1. LiMg<sub>7</sub> in P-6m2, hexagonal: LDA volume 21.1 Å3/atom